Computed values

Crystal  Space group  Case  Theory  Result
K2SO3  P-3m1  -  r2SCAN  shear modulus 12 GPa; modulus of elasticity 32 GPa
Cd5Se4S  Imm2  -  DD-r2SCANH with spin-orbit coupling  theoretical E_g 1.9 eV
SnZnCs2Te4  I-42m  -  QSGW  QSGW direct band gap 2.99 eV
OsCd8Hg3Se12  P1  spin polarisation off  r2SCAN+rVV10  formation enthalpy -0.4 eV per atom
Ba5Ir2  C2/c  -  r2SCAN  formation enthalpy -0.2 eV per atom
ScAsTe(1 0 1) slab  Pnma  -  r2SCAN+rVV10  ionisation energy 4.4 eV
InZr  P4/mmm  -  r2SCAN  formation enthalpy -0.4 eV per atom
PtGd3(0 1 0) slab  Pnma  -  RPBE  RPBE adsorption energy of H -0.83 eV; RPBE adsorption energy of S -3.24 eV; hydrogen adsorption energy minus sulfur adsorption energy calculated with the RPBE functional 2.41 eV
InAsTe3  P2_1/m  -  r2SCANh  theoretical E_g^dir 0.56 eV; ρ 6.12 g/cc; decomposition energy (negative if stable) 51 meV per atom
MoZnN2  P6_3mc  Li_{i} defect  r2SCAN  binding energy E_b of one inserted Li atom -1.00 eV; insertion voltage V_ins (one Li atom added) -1.00 V; change in cell volume induced by one extra lithium atom 5.5 Å³; change in total magnetization of the cell upon insertion of one Li atom 0.00 Bohr magnetons
DyPtIn  P-62m  -  r2SCAN  formation enthalpy -1.1 eV per atom
Cu5Pd5Sm2(0 1 2) slab  Pmmm  -  r2SCAN  work function 3.7 eV